r2SCAN+rVV10 gives the reaction O-H* + Si(nPr)Cl3 → O-SiCl3* + C3H8 (first ligand exchange) on amorphous SiO2 with 4.1 OH per nm² (1.45 nm² cell) (remark: one patch of a glass that a learned potential made) a Si-O internuclear distance across the new bond in the optimized product structure of 1.60 Å.

PBEsol predicts that magnesium incorporated on the indium sublattice (MgIn) in cubic In2O3 (+1 charge state, on the C2 indium site) has a Mg–O interatomic distance (2 closest O neighbours) of 2.06 Å, a Mg–O bond-stretching stiffness for each of the 2 O atoms closest to Mg of 3.1 eV/Å², a 3rd to 4th shortest Mg–O interatomic distance of 2.09 Å, a Mg–O stretching force constant for the 3rd to 4th nearest O atoms of 2.8 eV/Å², a 5th to 6th shortest Mg–O interatomic distance of 2.12 Å and a radial spring constant between magnesium and the 5th to 6th closest oxygen atoms of 1.4 eV/Å².

r2SCAN-D4//ωB97X-D3(BJ) gives gaseous MnH(CO)3 (name: tricarbonylhydridomanganese) (remark: not checked against measurements) a vertical detachment energy (VDE) of the anion of 2.29 eV.

r2SCAN+rVV10 predicts that isolated Ni atom on a suspended pristine GaS monolayer (at the global energy minimum) has a normal distance to the central plane of the 2D layer of 0.00 Å, a net atomic charge of Ni from Bader analysis of -0.08 e, a Hirshfeld magnetic moment of Ni of 0.00 μB, a net spin magnetization of 0 μB, a nearest-neighbour Ni–S distance of 2.28 Å and a nearest-neighbour Ni–Ga distance of 2.48 Å.